Computed values

We ran HSE06 on La on Si's site with added H near the interface of nitrided SiO2 on the polar faces of 4H-SiC (interface 1 of nitrided SiO2 on Si-face 4H-SiC (0001), 2.9 Å into the 4H-SiC) (remark: one site in one model; a broken-symmetry spin state; not checked against measurements) and found that its ε(+2/+1) − E_VBM, 4H-SiC is 0.00 eV.